Calculated properties

compound, symmetry, case, theory, result
Sr2MgP2, No. 36, -, DFT (PBEsol), lowest q = 0 optical phonon frequency ν_opt (minus sign if imaginary) 85.36 cm^-1; average high-frequency dielectric constant 8.059; average lattice thermal conductivity at 300 K 3.319 W/m-K; isotropic average of the lattice thermal conductivity tensor at 300 K in the absence of isotopic disorder 3.345 W/m-K; static refractive index n(0) averaged over directions 2.839
Ti3TaSn2, No. 164, -, HSE06 hybrid DFT, lowest q = 0 optical phonon frequency ν_opt (minus sign if imaginary) 94.99 cm^-1
Cu3Ga, No. 221, -, optB88-vdW, lowest q = 0 optical phonon frequency ν_opt (minus sign if imaginary) 138.9 cm^-1
FeSi2, Fm-3m, -1% biaxial strain in the (111) plane, HSE06 hybrid DFT, lowest q = 0 optical phonon frequency ν_opt (minus sign if imaginary) 293.2 cm^-1